Calculated properties

With DFT-r2SCAN, we obtain for Sc12Sb4N11 (No. 164) a calculated energy band gap of 0.00 eV.

Calculations on In3DyO6 (No. 24) with DFT-r2SCAN (remark: 4f levels left out) yield a calculated energy band gap of 2.19 eV.

With DFT-HSE06, we obtain for RbPO3 (No. 63) a calculated energy band gap of 6.48 eV.

Calculations on VTaO5 (No. 14) with r²SCANh yield a calculated energy band gap of 2.94 eV.

Calculations on D022 Pt3V with DFT-r2SCAN yield a calculated energy band gap of 0.00 eV.

Calculations on C6O11S (No. 4) with DFT-HSE06 yield a calculated energy band gap of 6.32 eV.

Calculations on Na2SrO4 (No. 12) with DFT-HSE06 yield a calculated energy band gap of 4.37 eV.

With DFT-HSE06, we obtain for In2Mg2Se5 (No. 160) a calculated energy band gap of 1.33 eV.

Calculations on ZnRb2Cl4 (No. 62) with DFT-HSE06 yield a calculated energy band gap of 5.98 eV.

With DFT-r2SCAN, we obtain for FeTa4SiB2 (No. 140) a calculated energy band gap of 0.00 eV.

With DFT-r2SCAN, we obtain for ordered Hf0.5Ti0.5O2 (No. 13) a calculated energy band gap of 3.54 eV. In the lab, Hf0.5Ti0.5O2 (orthorhombic, Pbcn) shows an optical gap of 3.42 eV (nanostructure, nanocrystalline sputtered film, allowed indirect transition, optical transmission).

With DFT-r2SCAN, we obtain for Pt8Ni3Co3 (No. 12) a calculated energy band gap of 0.00 eV.